First-principles data

Formula & Symmetry & System & Functional & Result \\
\hline
trigonal BiCuTe$_2$ & P3m1 & - & DFT-r2SCAN & compression modulus 52 GPa \\
hexagonal Ba$_3$Co(CN)$_3$ & P6$_3$/m & temperature: 300 & Boltzmann equation in the hybrid HSE06 & orientationally averaged κ$_{ph}$ at T = 300 K from the BTE with HSE06 force constants 2.33 W/(m·K); lowest principal lattice thermal conductivity (LTC) at 300 K from an HSE06 phonon BTE calculation 1.78 W/(m·K); HSE06 Boltzmann-transport lattice thermal conductivity anisotropy (highest/lowest direction) at 300 K 1.92; avg. phonon linewidth/frequency (300 K, BTE, HSE06) 3.30 %; relative weight of the Wigner coherence term in κ$_{lat}$ at 300 K (BTE with the HSE06 hybrid functional) 7.00 % \\